DFT results

| crystal | symmetry | case | functional | remark | result |
|---|---|---|---|---|---|
| Ca₃Ag₈ | Im-3m, #229 | - | HSE06 hybrid DFT | - | computed HOMO-LUMO energy gap ΔEHL 0.000 eV |
| Cu3Au-type Pt₃Sn | - | Y-for-Sn substitution (Y_Sn), on 1 of 8 sublattice sites | rVV10 | - | electronic density of states near the Fermi level (within about 0.4 eV) 0.385 states/eV per atom |
| La2AgGa2 | P4/mbm | (100) surface, 14.2 Å film | DFT (PBEsol) | - | γ_surf 1.06 J/m^2 |
| α-AgGaO2 | R-3m | Ru substituting for Ga, 1 in 7 | HSE06 hybrid DFT | doubtful: it includes the strain energy of another functional's geometry | ΔE_sub 2.45 eV |
| RhCo | P-3m1 | (10-10) surface, 9.0 Å film | r2SCAN meta-GGA | doubtful | electron work function 4.67 eV |
| PdNi₃ | R-3m, #166 | (11-20) surface, 7.7 Å thick film | r2SCAN meta-GGA | - | γ_surf 1.98 J/m^2 |
| InGaAlAs3 | P3m1 | (11-20) surface, 6.2 Å film | PET-MAD-S 1.6 (machine-learned potential) | - | γ_surf 0.70 J/m^2 |
| Sc₂PtPdGa₄ | Amm2, #38 | - | DFT (PBEsol) | - | Debye temperature derived from elastic moduli 335.4 K |